We ran r2SCAN on an In atom (bonded to 5 O and 1 H; to 6 O without the defect; 2.28 Å from the defect) at an O vacancy holding one H (charge -1; as H on metal; the missing O was bonded to 2 In and 2 Ga; nearest metals In at 1.9 Å, Ga at 1.9 Å, Ga at 2.1 Å, In at 2.6 Å and Ga at 3.5 Å) in amorphous InGaO_x (In/Ga = 2/1) (remark: such values missed their lab check, which had only other elements; a learned potential made the glass; metals trap two of the electrons, and in HSE06 such forms are almost never as stable as charge +1) and found that its ¹¹⁵In C_Q is -223 MHz and its EFG asymmetry parameter η is 0.79.

When an In atom (bonded to 6 O; 2.67 Å from the defect) at two interstitial H from a split H2 (charge 0; as one H on metal and a hydroxyl; the metals nearest to either H are Zn at 1.6 Å, Zn at 1.7 Å, In at 2.6 Å, Zn at 2.6 Å and In at 2.6 Å) in amorphous InZnO_x (In/Zn = 2/1) is calculated with r2SCAN (remark: such values missed their lab check, which had only other elements; a learned potential made the glass), the ¹¹⁵In C_Q is -272 MHz and the EFG asymmetry parameter η is 0.53.

When an In atom (bonded to 6 O at 2.08 to 2.35 Å) in amorphous InGaO_x (In/Ga = 3/1) (melt-quench model no. 5, without defects) is calculated with HSE06 on r2SCAN geometries (remark: such values missed their lab check, which had only other elements; a learned potential made the glass), the ¹¹⁵In C_Q is -178 MHz.

When an In atom (neighbours O at 2.14, 2.15, 2.20, 2.33 and 2.41 Å; H at 1.77 Å; nearest metal Zn at 3.06 Å; 1.77 Å from the defect) at interstitial H (charge -1; as H on metal; nearest metals In at 1.8 Å, In at 1.9 Å, In at 3.0 Å, In at 3.5 Å and Zn at 3.6 Å) in amorphous InZnO_x (In/Zn = 5/1) is calculated with HSE06 on r2SCAN geometries (remark: such values missed their lab check, which had only other elements; a learned potential made the glass; usually not the lowest form at this charge; the sign means little, as η is near 1), the ¹¹⁵In C_Q is 216 MHz and the EFG asymmetry parameter η is 0.98.

When an In atom (bonded to 5 O; 3.75 Å from the defect) at interstitial H (charge +1; as a hydroxyl; nearest metals Ga at 2.4 Å, Zn at 2.4 Å, Zn at 2.7 Å, In at 3.0 Å and In at 3.2 Å) in amorphous multicomponent oxide with In, Ga and Zn cations in a mole ratio of 3:1:1 is calculated with LAK on r2SCAN geometries (remark: such values missed their lab check, which had only other elements; a learned potential made the glass), the ¹¹⁵In C_Q is -135 MHz.